DFT results

With r²SCAN, we obtain for substitutional cadmium on the aluminum site (Cd_Al) (next to 1 Al and 4 Au) in tetragonal Ba2Au2Al6Si3 (#107) (1-in-12 replacement) a length of lattice vector a of 4.455 Å, a length of lattice vector c of 27.49 Å, a mean distance between the dopant and its 5 nearest neighbours of 2.802 Å and a volume change per atom of 1.027 %.

Calculations on tetragonal La2Pd2Ge (#127) with MACE-MPA-0 (machine-learned potential) yield a polycrystalline shear modulus in the Voigt-Reuss-Hill approximation of 25.08 GPa, an E_VRH of 67.18 GPa, a C11 of 91.52 GPa, a C12 of 58.83 GPa, a C13 of 57.74 GPa and a C33 of 95.28 GPa.

With BLYP, we obtain for a monoclinic MgCd5Te6(010) slab (#8) (20.6 Å slab) an E_vac − E_VBM of 5.10 eV.

With r²SCAN, we obtain for substitutional magnesium on the sodium site (Mg_Na) (site 1 of 2) in monoclinic Na2InRhO4 (#10) (1-in-8 replacement) a length of lattice vector a of 5.511 Å, a lattice parameter b of 3.167 Å, a length of lattice vector c of 5.607 Å, a mean distance between the dopant and its 6 nearest neighbours of 2.219 Å and a volume change per atom of -0.652 %.

With r2SCAN+D4, we obtain for a monoclinic Cu7Al3(100) slab (#12) (6.4 Å slab) a calculated E_gap of 0.00 eV.

With r2SCAN+D4, we obtain for orthorhombic FrNa2P (#59) a me* of 0.12 m0.

Calculations on substitutional scandium on the tin site (Sc_Sn) in stannite-type Cu2ZnSnS4 (1-in-5 replacement) with HSE (remark: doubtful: a missing or small moment may come from starting with too little spin, or none) yield a calculated widest gap in the density of states around EF of 1.452 eV and a calculated HOMO-LUMO energy gap ΔEHL of 0.000 eV.

With GGA-PBEsol, we obtain for a tetragonal Zr4CoPt(100) slab (#97) (6.5 Å slab) an average DOS within approximately ±0.2 eV of the Fermi level of 1.176 states/eV per atom.

With GGA-PBEsol, we obtain for a cubic Cs2NaTiCl6(110) slab (#225) (10.9 Å slab) a surface energy of 0.21 J m⁻².

With GGA-PBEsol, we obtain for a (10-11)-oriented surface of karelianite (V2O3) (6.0 Å slab) an average DOS within approximately ±0.2 eV of the Fermi level of 0.607 states/eV per atom, a spin polarization near EF of 64.49 % and a largest single-site spin moment (m_max) of 1.638 μB.

Calculations on LaMnO3 (Pnma) with r2SCAN+rVV10 yield a largest single-site spin moment (m_max) of 3.543 μB. In the lab, it shows an ordered moment of 3.7 μB (for Mn).

Calculations on a rhombohedral PdNi7(11-20) slab (#166) (6.3 Å slab) with MEAM (force field) yield a surface energy of 1.92 J m⁻².

Calculations on a neutral Ga-on-Al antisite (site 3 of 3) in Ga3Al3As4Sb2 (P3m1) (48-atom cell) with GGA-PBEsol yield a mean radial displacement of the defect's first coordination shell (positive outward) of -0.008 Å and a maximum host-atom displacement of 0.028 Å.

With rMS-RPBEl, we obtain for CrFe2Pd8 (C2/m) (remark: not the ground state) an average DOS within approximately ±0.4 eV of the Fermi level of 0.904 states/eV per atom, a spin polarization near EF of -5.75 % and a largest single-site spin moment (m_max) of 3.398 μB.

Calculations on substitutional copper on the iron site (Cu_Fe) in cubic Sr2FeNiO6 (#225) (1-in-4 replacement) with HLE17 yield an average DOS within approximately ±0.4 eV of the Fermi level of 0.547 states/eV per atom and a largest single-site spin moment (m_max) of 3.207 μB.

With GGA-PBEsol, we obtain for neutral lithium at an interstitial site (Li_i) in cubic NaIn2GaF6 (#225) (40-site supercell, all Δμ = 0 relative to the elemental phases) a formation enthalpy of 0.17 eV.

Calculations on In2BiTe (Cmcm) with PET-OMat-S (machine-learned potential) yield a polycrystalline shear modulus in the Voigt-Reuss-Hill approximation of 11.75 GPa, an E_VRH of 31.60 GPa, a VRH Poisson's ratio of 0.345, a longitudinal sound velocity vl (polycrystalline) of 2.694 km/s, a polycrystalline transverse sound velocity of 1.310 km/s and a ΘD (elastic) of 134.8 K.

With HSE, we obtain for the (100) surface of Cs2SnBrI3 (Immm) (8.6 Å film) a mean nearest-neighbour (NN) spacing of 3.269 Å, a film thickness measured between the outermost atomic centers of 5.942 Å and a minimum atomic pair distance r_min of 2.814 Å.

Calculations on a neutral B interstitial in Zr3N2 (R-3c) (30-atom cell, N-rich) with PET-MAD-S 1.6 (machine-learned potential) yield a formation enthalpy of -0.27 eV.

With r²SCAN, we obtain for a neutral gallium vacancy (V_Ga) (next to 6 Ga, 3 Nb and 3 Zr) in trigonal Zr3NbGa2C2 (#156) (32-atom simulation cell) a mean radial displacement of the defect's first coordination shell (positive outward) of -0.013 Å and a maximum host-atom displacement of 0.082 Å.

Calculations on substitutional sulfur on the nitrogen site (S_N) (site 2 of 4) in monoclinic MgAl6HfN8 (#12) (1-in-16 replacement) with LDA (remark: doubtful: it includes the strain energy of another functional's geometry) yield a ΔE_sub of 3.75 eV.

Calculations on monoclinic Pt2Se3Te (#10) with rVV10 yield an average DOS within approximately ±0.4 eV of the Fermi level of 0.340 states/eV per atom.

With HSE, we obtain for a neutral fluorine vacancy (V_F) (site 1 of 2) in rhombohedral K5F4Cl (#166) (40-site supercell, all Δμ = 0 relative to the elemental phases) (remark: doubtful: it includes the strain energy of another functional's geometry) a formation enthalpy of 6.41 eV.

Calculations on Sn2HgS3 (I4/mmm) with GGA-PBEsol yield a lowest zone-center optical phonon frequency (negative if imaginary) of 35.43 1/cm.